Computed values

bare GaN(10-10), surface N atom (bonded to H and 3 Ga; level with the adsorbate-free surface's top heavy atom) beside the adsorbed product of the step H2 → H* + H* (H2 dissociates at a bond to H), coverage 1.01 per nm²; r2SCAN on r2SCAN+rVV10 geometries (remark: the product may have lower forms); Bader charge on N in the ground state: -1.49 e; final-state partial charge on N from Bader analysis, including the charge of the core hole: -1.31 e
bare α-Al2O3(0001), band of the symmetric Mo-F stretch of F bonded to Mo (mixed with the Al-O stretch of O bonded to three Al and Mo; one mode per cell) at the reacting site after the step MoF6 → MoF5* + F*, 1.4 nm² cell; r2SCAN+rVV10 (remark: the product may have lower forms; less sure, as it couples to atoms that were held); contrib. of named motion to band: 46 %
(0001) surface of β-Si3N4 with 6.0 F/nm² and 6.0 NH/nm², Al atom (bonded to 3 C, and to F of the surface) of intact adsorbed AlMe3, adsorption density 0.67 nm⁻²; r2SCAN on r2SCAN+rVV10 geometries (remark: at best metastable, as a reacted form is lower); Bader charge on Al in the ground state: 2.30 e; final-state partial charge on Al from Bader analysis, including the charge of the core hole: 2.39 e; core-hole-induced increase in the adsorbate's Bader electron count (overestimates CT): 0.08
CH3CH2CH* on Al-terminated Ni2Al3(10-11); rev-vdW-DF2; q_ads (Bader): -1.32 e; adsorption-induced work function shift Δφ for a surface area of 1.21 nm² per adsorbate: 0.11 eV; highest harmonic wavenumber of the adsorbate: 2994 1/cm
monoclinic Ga2O3, nearest-neighbor V_{Ga}–Zr_{Ga} pair, first Ga site 4-coordinate by O, mean 1.84 Å, second Ga site 4-coordinate by O, mean 1.84 Å, spin-only moments 2 μB (charge 0) and 1 μB (charge -1); r2SCAN (remark: it has rearranged away from the named sites; one charge is never the lowest (negative U)); mass-weighted atomic displacement between the relaxed 0 and -1 charge states: 2.60 amu^½ Å; peak atomic displacement for the 0/-1 charge-state pair: 0.20 angstrom
the reaction H2* → 2 H* on Rh(211) precovered with 2.2 acac per nm², 1.78 nm² cell, acac: acetylacetonate; RPBE//rev-vdW-DF2 (remark: the clean surface's cell may differ in width); transition-state energy relative to that on the clean surface, both referenced to the gas phase: 0.32 eV
α-cristobalite SiO2(101) with 4.9 single silanols per nm², band of the O-H stretch of OH bonded to Zn (one mode per cell) at the reacting site before the step Zn-O-H* + HfCl4 → Zn-O-HfCl3* + HCl (earlier: ZnMe2 binds at O-H and loses Me as CH4, then H2O replaces the grafted group's Me with OH, releasing CH4), 1.6 nm² cell; PBEsol; avg. bond length (stretching bonds): 0.971 angstrom
the gas-phase protolysis RhCl3 + HN(CH3)2 → Rh(N(CH3)2)Cl2 + HCl; CCSD(T)//ωB97X-D3(BJ) (remark: the same calculation in ωB97M-V missed its lab check on activation energies; the saddle lies below the separated products; a ground state's spin is unsure; its basis overbinds saddles with such heavy atoms, so the barrier is probably too low); singlet TS enthalpy relative to isolated reactants (T = 298 K): -67.1 kJ/mol
vacuum-separated Hf0.5Zr0.5O2 (100) slab containing 8 cation planes and constructed from the tetragonal structure (space group P42/nmc), 3.6 × 3.6 × 5.2 Å indexing cell, Hf,Zr alternating planes, 2 N for 3 O, 1× on each face per 37 Å²; r2SCAN+rVV10 (remark: not checked against measurements; it may have no barrier to the lower form; only metastable); cation layer 1–2 spacing (numbering from the higher-E_vac side): 1.659 angstrom; cation layer 2–3 spacing (numbering from the higher-E_vac side): 1.697 angstrom; cation layer 3–4 spacing (numbering from the higher-E_vac side): 1.841 angstrom; cation layer 4–5 spacing (numbering from the higher-E_vac side): 1.814 angstrom; cation layer 5–6 spacing (numbering from the higher-E_vac side): 1.775 angstrom; cation layer 6–7 spacing (numbering from the higher-E_vac side): 1.934 angstrom
monoclinic HfO2 (space group P21/c), Al on Hf's site next to Sn on Hf's site, charge 0, spin 1/2, about C1 symmetry, nucleus: Hf with 7 O at 2.03 to 2.28 Å, 2.28 Å from the atom with the most spin; HSE06 (remark: a lower, rearranged state exists; the isotropic part lacks core polarization); A_iso(¹⁷⁷Hf): -15.7 MHz; axial part (A∥ − A_iso)/2 of the ¹⁷⁷Hf hyperfine tensor: -0.81 MHz
NiSi2(111)/α-quartz SiO2(0001) coincidence interface with Si and O terminations respectively, Sb on a Si site, solute in place of Si, 2.0 Å away from the interface plane, areal density one solute per 0.88 nm², 7:4 cell matching, rotation angle 19.1°, SiO2 in-plane strains of 2.4% and 2.4%; r2SCAN (remark: not checked against measurements; an idealized interface, with no sites tried inside the SiO2; the partner has distorted); E_seg vs. substitutional solute in bulk NiSi2 (E_seg < 0: segregation favored): -1.94 eV
the reaction SiH3N(CH3)2* → N(CH3)2* + SiH3* on Ni-terminated δ-Ni2Si(100) (axes b < a < c) precovered with 5.7 Cl per nm², 1.05 nm² cell; harmonic transition-state theory on r2SCAN+rVV10//rev-vdW-DF2 (remark: the same calculation in rev-vdW-DF2 missed its lab check on clean surfaces' barriers; the layer rearranges into a higher form than its reference, and a lower one may exist; may be too fast, as any rise to the separated fragments isn't counted); log10 of the probability of reaction per impinging gas molecule at 300 °C, provided the layer does not block it: 0.0
otherwise hydrogen-terminated Si(111) surface, band of the antisymmetric Si-H stretch of SiH3 bonded to Si (4 modes per cell) at the reacting site after the step Si2H6(g) → SiH3* + SiH3* (at two neighbouring top atoms (bare Si and bare Si)), computational cell 1.2 nm² in area; PBEsol (remark: the product may have lower forms); intensity-weighted band center in the harmonic approximation: 2144 1/cm
a single Sb adatom at a B step (with a triangular microfacet) of Ru(0001); transition-state theory on RPBE with PBEsol's prefactor (remark: the same calculation in r2SCAN+rVV10 missed its lab check on barriers); jump rate per path parallel to the step at its foot, 25 °C: 41000 s⁻¹; jump rate per path parallel to the step at its foot, 100 °C: 1.4e+06 s⁻¹; jump rate per path parallel to the step at its foot, 250 °C: 7.5e+07 s⁻¹; jump rate per path parallel to the step at its foot, 400 °C: 6.9e+08 s⁻¹
CH3OH* → CH2OH* + H* on Mo(110) precovered with 10.7 O/nm², slab area 1.12 × 10⁻¹⁴ cm² per cell; harmonic transition-state theory on RPBE//rev-vdW-DF2 (remark: the layer has a lower arrangement that the search missed); log10 of the forward rate constant in s⁻¹ at 200 °C: -1.0; log10 of the forward rate constant in s⁻¹ at 300 °C: 1.3; log10 of the forward rate constant in s⁻¹ at 400 °C: 2.9
amorphous SnO2, over 5 cells of 105 atoms; r2SCAN+rVV10 (remark: a learned potential made the glass); calculated Eg at Γ (median, tail states counted): 1.20 eV
aqueous [AsO2(H3SiO4)2]⁻, tetrahedral, singlet, ligand bound by 2 O, protonated at O ×6; ligand, in any protonation state: silicate; B3LYP-D4/C-PCM with 12 explicit outer waters; mean coordination bond length ⟨As–O_lig⟩: 1.752 angstrom; average arsenic–oxo bond length: 1.659 angstrom; hydrogen-bond number NHB (donor: solute, acceptor: outer waters): 5; total number of HBs accepted from the outer solvating waters: 10
TiN (space group Fm-3m), ordered alloy with Co substituting for 1 of 8 Ti atoms, neutral Ti7CoN8 cell of symmetry Fm-3m, in tension along [100], other stresses relaxed; r2SCAN; relative change in volume ΔV/V0 under 15% tensile strain: 9.9 %; relative change in volume ΔV/V0 under 17.5% tensile strain: 11.6 %; relative change in volume ΔV/V0 under 20% tensile strain: 13.2 %
gaseous Te(NHMe)(NEtMe), name: (ethylmethylamido)(methylamido)tellurium; r2SCAN-D4//ωB97X-D3(BJ) (remark: not checked against measurements; the ion is at best metastable); adiabatic ionization potential: 6.78 eV
hexagonal La2O3 (space group P-3m1), nearest-neighbor Hf_{La}–Hf_{La} pair, charge +1, spin 1/2, about C1 symmetry, nucleus: O with 1 Hf at 2.05 Å and 3 La at 2.39 to 2.46 Å, 2.05 Å from the atom with the most spin, mean of 2 alike; PBEsol on HSE06 geometries (remark: this charge is never the stable one; the sign means little, as η is near 1); ¹⁷O quadrupole coupling constant: 0.55 MHz
anatase TiO2 (I41/amd) with Ta on 3.12% of the Ti sites (9.1×10²⁰ cm⁻³), periodic array of neutral dopants, at the undoped r2SCAN lattice, no spin-orbit coupling; r2SCAN (remark: the same calculation in HSE06 missed its lab check); calculated Δ(EC − EV) on doping for the host-like band edges: 0.068 eV
interstitial H inside the layer in free-standing monolayer GaS; HSE06 (remark: one charge is never the lowest in HSE06 (negative U); such values missed their lab check); E(+1/0) - E_VBM: 2.16 eV; E_CBM - E(+1/0): 1.07 eV; defect level ε(+1/0) with respect to the vacuum level: -4.61 eV; E(0/-1) - E_VBM: 1.67 eV; E_CBM - E(0/-1): 1.57 eV; defect level ε(0/-1) with respect to the vacuum level: -5.10 eV
baddeleyite (ZrO2), nearest-neighbor Y_{Zr}–C_{O} pair, charge +3, at a 3-fold site of O, C1 symmetry, local vibrational mode: the 2nd highest of 3, mainly a stretch of O-C; r2SCAN (remark: its lab check passed, but had no case like this); harmonic vibrational frequency shift on substituting ¹³C for the defect's ¹²C: -30.3 1/cm; harmonic wavenumber shift Δν for ¹⁸O-for-¹⁶O substitution at one oxygen atom 1.32 Å from the defect's carbon: -18.3 1/cm
gas-phase dissociation NbCl4(OtBu)⁺ → NbCl4⁺ + OtBu; ωB97M-V//ωB97X-D3(BJ) (remark: not checked against measurements; the ion is at best metastable); dissociation energy at 0 K: 1.82 eV